First-principles data

- Mg3Cd2HgTe6 (Cm): HSE computed electronic band gap 1.79 eV
- GaAl4P4As (Cm): HSE12 computed largest energy gap near the Fermi level 2.404 eV, computed ε(lowest unoccupied) − ε(highest occupied) 2.404 eV
- YRhPdIn (F-43m): PET-OMat-S (machine-learned potential) average volume per atom 19.0 A^3/atom
- Ti3Nb3Rh4Cu4Al2 (Fmm2): PET-OMAD-S (machine-learned potential) average volume per atom 14.5 A^3/atom
- Ta3Nb8 (C2/m), (001) surface, 12.4 Å film: GGA-PBEsol electron work function 3.89 eV
- Sr8BiSb2AsBr4 (Pm): HSE crystal density 4.380 g cm⁻³, average nearest-neighbor distance ⟨dNN⟩ 3.222 Å, cell parameter a 9.267 Å, unit-cell edge length b 4.745 Å, unit cell dimension c 13.36 Å, angle β between the conventional lattice vectors a and c 92.19 deg
- Ba2Cu3O5 (010) surface (Immm), 7.9 Å slab: LDA density of electronic states g(E) within roughly 0.2 eV on either side of the Fermi level 0.458 states/eV per atom
- CuSbAs2 (I-42d), Ge_{Sb} defect, sublattice concentration 1/8: optPBE-vdW density of electronic states g(E) within roughly 0.4 eV on either side of the Fermi level 0.208 states/eV per atom
- ZrSe2 (zirconium(IV) selenide) (R-3m): r²SCAN+D3(BJ)-ATM average volume per atom 26.5 A^3/atom
- CuBC4N4 (copper(I) tetracyanoborate) (P-43m), Ga_{Cu} defect, sublattice concentration 1/4: TASK net spin magnetic moment per cell 1.998 Bohr magnetons, maximum atom-resolved spin moment 0.165 Bohr magnetons
- Cu4Ga3AlO8 (P-3m1), N_{O} defect (site 1 of 4), x_N = 3.12%: GGA-PBEsol net spin magnetic moment per cell 1 Bohr magnetons, maximum atom-resolved spin moment 0.144 Bohr magnetons
- Mg2Zn3Se5 (I-4m2): r²SCAN+D3(BJ)-ATM conduction-band effective mass 0.16 m_e